Calculated properties

| compound | symmetry | system | functional | conduction band minimum below the vacuum level [eV] |
|---|---|---|---|---|
| FeSeS(010) surface | P21/c | 5.5 Å film | r2SCAN | 4.89 |